When a sheet of SnSb2S2Te2 (+1% biaxial strain in its plane) is calculated with r2SCAN+rVV10 (remark: doubtful), the ionization potential is 4.70 eV.
When a nanosheet of BiSbTe3 is calculated with PBE, the ionization potential is 5.16 eV.
When a sheet of GaGe2SbS5 is calculated with HSE06@PBE (remark: doubtful), the ionization potential is 5.15 eV.
We ran PBE on a nanosheet of GaSbSe3 (remark: doubtful) and found that its ionization potential is 5.50 eV.
We ran PBE on a nanosheet of bismuth sulfobromide (BiSBr) (remark: doubtful: the k-points may have missed a band edge, or a crossing of bands) and found that its ionization potential is 6.70 eV.
We ran rev-vdW-DF2 on a nanosheet of GeSb2Se4 (remark: doubtful) and found that its ionization potential is 5.81 eV.
When a nanosheet of ordered TlCl0.5I0.5 is calculated with PBE (remark: doubtful), the ionization potential is 5.08 eV.
When a nanosheet of PbSnO2 (in-plane uniaxial ε = +2%, ⊥ shortest lattice translation) is calculated with PBE, the ionization potential is 4.63 eV.
When a nanosheet of ZrSn2S6 is calculated with HSE06@PBE, the ionization potential is 7.18 eV.
When a nanosheet of molybdenum diselenide (MoSe2) (in-plane uniaxial ε = +2.4%, ⊥ shortest lattice translation) is calculated with HSE06@PBE, the ionization potential is 5.45 eV.
We ran PBEsol on a nanosheet of SnBiSbTe4 (+1% equibiaxial in-plane strain) and found that its ionization potential is 5.07 eV.
We ran optB88-vdW on a nanosheet of ordered Hf0.5Zr0.5S2 (uniaxial strain of +3% in the sheet plane, transverse to the shortest primitive vector, no Poisson relaxation) and found that its ionization potential is 6.74 eV.
When a nanosheet of molybdenum ditelluride (MoTe2) (+2.4% equibiaxial in-plane strain) is calculated with PBEsol, the ionization potential is 5.04 eV.
We ran LDA on a sheet of TiSn2S6 and found that its ionization potential is 6.48 eV.
When a nanosheet of ordered MoSe0.5Te1.5 (uniaxial ε = -0.5% along the shortest lattice translation) is calculated with WC (remark: doubtful), the ionization potential is 5.12 eV.
We ran LAK on a nanosheet of bismuth selenide (Bi2Se3) and found that its ionization potential is 6.32 eV.